PET-OMat-S (machine-learned potential) run on Mg1 Pb1 Y1 Zn2 (space group I-4m2, no. 119) finished: C44 = 23.78 GPa, Poisson's ratio (Hill) = 0.316, polycrystalline longitudinal elastic wave velocity v_l = 3.551 km s⁻¹, polycrystalline shear wave velocity = 1.841 km s⁻¹, Debye temperature from elastic constants = 218.3 K
DFT-PBEsol run on Al1 Co2 Ga1 (space group Fm-3m, no. 225) finished: C44 = 141.6 GPa, Poisson's ratio (Hill) = 0.290, polycrystalline longitudinal elastic wave velocity v_l = 6.466 km s⁻¹, polycrystalline shear wave velocity = 3.516 km s⁻¹, Debye temperature from elastic constants = 520.0 K
DFT-PBEsol run on Ge1 S5 Sn4 (space group R-3m, no. 166) finished: C44 = 56.34 GPa, Poisson's ratio (Hill) = 0.260, polycrystalline longitudinal elastic wave velocity v_l = 4.631 km s⁻¹, polycrystalline shear wave velocity = 2.638 km s⁻¹, Debye temperature from elastic constants = 308.3 K
PET-OMat-S (machine-learned potential) run on Be1 Li2 Sb2 Zn1 (space group P-4m2, no. 115) finished: C44 = 24.73 GPa, Poisson's ratio (Hill) = 0.289, polycrystalline longitudinal elastic wave velocity v_l = 4.186 km s⁻¹, polycrystalline shear wave velocity = 2.280 km s⁻¹, Debye temperature from elastic constants = 278.3 K
PET-MAD-S 1.6+D3(BJ) (machine-learned potential) run on As2 Ba2 O8 Sr1 (space group R-3m, no. 166) finished: C44 = 39.00 GPa, Poisson's ratio (Hill) = 0.296, polycrystalline longitudinal elastic wave velocity v_l = 5.045 km s⁻¹, polycrystalline shear wave velocity = 2.715 km s⁻¹, Debye temperature from elastic constants = 365.1 K
MACE-MPA-0 (machine-learned potential) run on Ca1 Cu1 N1 P1 (space group P4/nmm, no. 129) finished: C44 = 58.73 GPa, Poisson's ratio (Hill) = 0.275, polycrystalline longitudinal elastic wave velocity v_l = 6.225 km s⁻¹, polycrystalline shear wave velocity = 3.470 km s⁻¹, Debye temperature from elastic constants = 472.0 K
SevenNet-0 (machine-learned potential) run on Ir1 Ni1 Sn4 (space group P4/mmm, no. 123) finished: C44 = 13.06 GPa, Poisson's ratio (Hill) = 0.414, polycrystalline longitudinal elastic wave velocity v_l = 3.508 km s⁻¹, polycrystalline shear wave velocity = 1.342 km s⁻¹, Debye temperature from elastic constants = 162.7 K
PET-MAD-S 1.6 (machine-learned potential) run on C3 N1 Sc5 (space group P63mc, no. 186) finished: C44 = 77.58 GPa, Poisson's ratio (Hill) = 0.300, polycrystalline longitudinal elastic wave velocity v_l = 7.626 km s⁻¹, polycrystalline shear wave velocity = 4.077 km s⁻¹, Debye temperature from elastic constants = 542.8 K
MACE-MPA-0 (machine-learned potential) run on Ca1 Pd2 Ti1 (space group P4/mmm, no. 123) finished: C44 = 32.05 GPa, Poisson's ratio (Hill) = 0.307, polycrystalline longitudinal elastic wave velocity v_l = 4.305 km s⁻¹, polycrystalline shear wave velocity = 2.271 km s⁻¹, Debye temperature from elastic constants = 284.1 K
PET-MAD-S 1.6 (machine-learned potential) run on Cd1 K1 Na1 S4 Sn1 (space group I-4, no. 82) finished: C44 = 13.56 GPa, highest phonon frequency at q = 0 for the cell used in the calculation = 348.8 1/cm, Poisson's ratio (Hill) = 0.317, polycrystalline longitudinal elastic wave velocity v_l = 3.642 km s⁻¹, polycrystalline shear wave velocity = 1.886 km s⁻¹, Debye temperature from elastic constants = 210.2 K
PET-OMAD-S (machine-learned potential) run on Ga2 Pd2 Sc1 Y1 (space group P-3m1, no. 164) finished: C44 = 26.04 GPa, Poisson's ratio (Hill) = 0.345, polycrystalline longitudinal elastic wave velocity v_l = 4.392 km s⁻¹, polycrystalline shear wave velocity = 2.134 km s⁻¹, Debye temperature from elastic constants = 271.7 K
PET-MAD-S 1.6 (machine-learned potential) run on As2 Au1 Cu1 Sr2 (space group P-6m2, no. 187) finished: C44 = 34.18 GPa, Poisson's ratio (Hill) = 0.229, polycrystalline longitudinal elastic wave velocity v_l = 4.010 km s⁻¹, polycrystalline shear wave velocity = 2.379 km s⁻¹, Debye temperature from elastic constants = 273.4 K
SevenNet-0 (machine-learned potential) run on LaPdIrGe2 (space group I-4m2) finished: C44 = 25.25 GPa, Poisson's ratio (Hill) = 0.392, polycrystalline longitudinal elastic wave velocity v_l = 3.820 km s⁻¹, polycrystalline shear wave velocity = 1.609 km s⁻¹, Debye temperature from elastic constants = 201.3 K
PET-OMAD-S (machine-learned potential) run on YSc4AlN6 (space group P-3m1) finished: C44 = 133.7 GPa, Poisson's ratio (Hill) = 0.214, polycrystalline longitudinal elastic wave velocity v_l = 9.011 km s⁻¹, polycrystalline shear wave velocity = 5.434 km s⁻¹, Debye temperature from elastic constants = 800.1 K
PET-MAD-S 1.6 (machine-learned potential) run on Zr2Ge (space group I4/mcm) finished: C44 = 77.92 GPa, Poisson's ratio (Hill) = 0.255, polycrystalline longitudinal elastic wave velocity v_l = 5.362 km s⁻¹, polycrystalline shear wave velocity = 3.074 km s⁻¹, Debye temperature from elastic constants = 373.4 K
PET-OMat-S (machine-learned potential) run on Be1 Cd1 Hg1 Se3 (space group P3m1, no. 156) finished: C44 = 18.00 GPa, Poisson's ratio (Hill) = 0.343, polycrystalline longitudinal elastic wave velocity v_l = 3.458 km s⁻¹, polycrystalline shear wave velocity = 1.689 km s⁻¹, Debye temperature from elastic constants = 191.2 K
PET-OMAD-S (machine-learned potential) run on chalcopyrite magnesium silicon arsenide (space group I-42d, no. 122) finished: C44 = 37.75 GPa, Poisson's ratio (Hill) = 0.327, polycrystalline longitudinal elastic wave velocity v_l = 5.031 km s⁻¹, polycrystalline shear wave velocity = 2.550 km s⁻¹, Debye temperature from elastic constants = 297.6 K
DFT-PBEsol run on Hg6 S5 Se1 (space group P31m, no. 157) finished: C44 = 12.90 GPa, Poisson's ratio (Hill) = 0.380, polycrystalline longitudinal elastic wave velocity v_l = 3.193 km s⁻¹, polycrystalline shear wave velocity = 1.407 km s⁻¹, Debye temperature from elastic constants = 159.8 K
PET-MAD-S 1.6 (machine-learned potential) run on Mo2 Ti2 V1 (space group R-3m, no. 166) finished: C44 = 36.16 GPa, Poisson's ratio (Hill) = 0.402, polycrystalline longitudinal elastic wave velocity v_l = 5.176 km s⁻¹, polycrystalline shear wave velocity = 2.093 km s⁻¹, Debye temperature from elastic constants = 282.3 K
PET-OMat-S (machine-learned potential) run on Ag1 Au3 Sc2 (space group P4mm, no. 99) finished: C44 = 54.06 GPa, Poisson's ratio (Hill) = 0.314
MACE-MPA-0 (machine-learned potential) run on Al3 B1 Mo8 (space group P422, no. 89) finished: C44 = 97.73 GPa, Poisson's ratio (Hill) = 0.354, polycrystalline longitudinal elastic wave velocity v_l = 6.899 km s⁻¹, polycrystalline shear wave velocity = 3.279 km s⁻¹, Debye temperature from elastic constants = 450.8 K
PET-OMat-S (machine-learned potential) run on As2 Ca1 La1 Pd2 (space group P-3m1, no. 164) finished: C44 = 26.60 GPa, Poisson's ratio (Hill) = 0.340, polycrystalline longitudinal elastic wave velocity v_l = 4.063 km s⁻¹, polycrystalline shear wave velocity = 2.001 km s⁻¹, Debye temperature from elastic constants = 237.7 K
SevenNet-0 (machine-learned potential) run on Ag1 La3 Y2 (space group P4/mmm, no. 123) finished: C44 = 3.69 GPa, Poisson's ratio (Hill) = 0.433, polycrystalline longitudinal elastic wave velocity v_l = 2.730 km s⁻¹, polycrystalline shear wave velocity = 0.940 km s⁻¹, Debye temperature from elastic constants = 99.10 K
DFT-PBEsol run on Ge9 Si2 Sn1 (space group P3m1, no. 156) finished: C44 = 35.84 GPa, Poisson's ratio (Hill) = 0.241, empirically predicted hardness H_V = 6.359 GPa, polycrystalline longitudinal elastic wave velocity v_l = 4.990 km s⁻¹, polycrystalline shear wave velocity = 2.916 km s⁻¹, Debye temperature from elastic constants = 337.8 K